Calculated properties

## tetragonal Pb$_2$TiRuO$_6$ (No. 123)
LDA results
softest optical mode frequency at q = 0 (negative if unstable): -51.71 cm-1

## CaAl2Si2 (P-3m1), +1% biaxial strain in the (0001) plane
PBE results
softest optical mode frequency at q = 0 (negative if unstable): 113.3 cm-1

## tetragonal ordered Cd$_{0.5}$Hg$_{0.5}$Se (No. 115), cell parameters taken from CdHgS$_2$
PBEsol results
softest optical mode frequency at q = 0 (negative if unstable): -32.65 cm-1

## purple plague (AuAl$_2$), +1% axial strain in the [111] direction
r²SCAN results
softest optical mode frequency at q = 0 (negative if unstable): 225.8 cm-1

## tetragonal Cd$_2$ZnTe$_3$ (No. 119), -1% axial strain in the [001] direction
PET-OMAD-S+D3(BJ) (machine-learned potential) results
softest optical mode frequency at q = 0 (negative if unstable): 33.07 cm-1

## trigonal PbCdSe$_2$ (No. 156)
PET-OMAD-S (machine-learned potential) results
softest optical mode frequency at q = 0 (negative if unstable): 14.08 cm-1

## cubic PtAl$_2$ (No. 225), cell parameters taken from PtIn$_2$
PBE results
softest optical mode frequency at q = 0 (negative if unstable): 89.93 cm-1

## δ2-MoN, under uniaxial strain of -4.5% in the [1$\bar{1}$00] direction, other dimensions fixed
PBE results
softest optical mode frequency at q = 0 (negative if unstable): 151.7 cm-1